Computed values

r2SCAN+U run on Sr2Ni3O6 in R-3c (remark: the magnetic order is undecided) finished: maximum on-site magnetic moment = 1.68 μ_B, magnetization = 0.00 T, lowest energy among non-FM spin configurations, referenced to FM = 0.0 meV per magnetic atom
r2SCAN+rVV10 run on Cs5Fe2O6 in C2/m finished: maximum on-site magnetic moment = 3.11 μ_B, magnetization = 0.00 T, absolute value of the spin polarization at EF = 0.0 %, lowest energy among non-FM spin configurations, referenced to FM = -95 meV per magnetic atom